First-principles data

Crystal; Case; Functional; Remark; Charge-state transition level (2+/+) referenced to the VBM [eV]; Charge-state transition level (2+/+) under the CBM [eV]
alpha-aluminum oxide; copper at an interstitial site (Cu_i), overall spin moment 1 μB when the defect charge is +2, 0 μB when it is +1; HISS; this method missed its lab check; 3.43; 6.01